BaYPdNiO5 [P4mm] by PBEsol+DMFT => largest paramagnetic-state d-shell local moment at long times 0.914 Bohr magnetons, maximum instantaneous local moment of a d shell 1.523 Bohr magnetons, mass enhancement m*/m 3.307
orthorhombic AlRh$_3$Pt [Imm2] by PBEsol+DMFT => largest paramagnetic-state d-shell local moment at long times 0.156 Bohr magnetons, maximum instantaneous local moment of a d shell 1.298 Bohr magnetons, mass enhancement m*/m 1.190
Zr4WMn5 [P4/mmm] by PBEsol+DMFT => largest paramagnetic-state d-shell local moment at long times 0.808 Bohr magnetons, maximum instantaneous local moment of a d shell 2.071 Bohr magnetons, mass enhancement m*/m 1.508
HfCoGe [Pnma] by PBEsol+DMFT => largest paramagnetic-state d-shell local moment at long times 0.208 Bohr magnetons, maximum instantaneous local moment of a d shell 1.421 Bohr magnetons, mass enhancement m*/m 1.289
orthorhombic VS [Cmcm] by PBEsol+DMFT => largest paramagnetic-state d-shell local moment at long times 0.384 Bohr magnetons, maximum instantaneous local moment of a d shell 1.916 Bohr magnetons, mass enhancement m*/m 1.441
RuCo6 [C2/m], +0.5% biaxial strain in the (100) plane by PBEsol+DMFT => largest paramagnetic-state d-shell local moment at long times 0.606 Bohr magnetons, maximum instantaneous local moment of a d shell 1.586 Bohr magnetons, mass enhancement m*/m 1.900
monoclinic AgNiBr$_6$ [C2/m] by PBEsol+DMFT => largest paramagnetic-state d-shell local moment at long times 0.329 Bohr magnetons, maximum instantaneous local moment of a d shell 1.019 Bohr magnetons, mass enhancement m*/m 1.268
L10 NiFe [P4/mmm], +2.4% uniaxial strain along [001], other dimensions held by PBEsol+DMFT => largest paramagnetic-state d-shell local moment at long times 2.147 Bohr magnetons, maximum instantaneous local moment of a d shell 2.539 Bohr magnetons
tetragonal Ni$_2$Ba$_3$O$_6$ [I4/mmm] by PBEsol+DMFT => largest paramagnetic-state d-shell local moment at long times 0.921 Bohr magnetons, maximum instantaneous local moment of a d shell 1.475 Bohr magnetons, mass enhancement m*/m 2.727
trigonal NiSe$_2$ [P-3m1] by PBEsol+DMFT => largest paramagnetic-state d-shell local moment at long times 0.061 Bohr magnetons, maximum instantaneous local moment of a d shell 0.994 Bohr magnetons, mass enhancement m*/m 1.111
orthorhombic PtCoMnHf [Pmmm] by PBEsol+DMFT => largest paramagnetic-state d-shell local moment at long times 3.164 Bohr magnetons, maximum instantaneous local moment of a d shell 3.396 Bohr magnetons
tetragonal FeLuNS [P4/mmm] by PBEsol+DMFT (remark: not the ground state) => largest paramagnetic-state d-shell local moment at long times 3.713 Bohr magnetons, maximum instantaneous local moment of a d shell 3.758 Bohr magnetons
orthorhombic Nb$_2$SeS [Pmm2], Pmm2 order with 50% unlike pairs by PBEsol+DMFT => largest paramagnetic-state d-shell local moment at long times 0.115 Bohr magnetons, maximum instantaneous local moment of a d shell 1.729 Bohr magnetons, mass enhancement m*/m 1.123
Ca2ReRh3 [R-3m] by PBEsol+DMFT => largest paramagnetic-state d-shell local moment at long times 0.049 Bohr magnetons, maximum instantaneous local moment of a d shell 1.160 Bohr magnetons, mass enhancement m*/m 1.062
tetragonal Ir$_5$MnV$_4$ [P4/mmm] by PBEsol+DMFT => largest paramagnetic-state d-shell local moment at long times 1.792 Bohr magnetons, maximum instantaneous local moment of a d shell 2.634 Bohr magnetons, mass enhancement m*/m 1.768
tetragonal Al$_2$PtRu [P4/mmm], P4/mmm order with 67% unlike pairs by PBEsol+DMFT => largest paramagnetic-state d-shell local moment at long times 0.032 Bohr magnetons, maximum instantaneous local moment of a d shell 1.362 Bohr magnetons, mass enhancement m*/m 1.064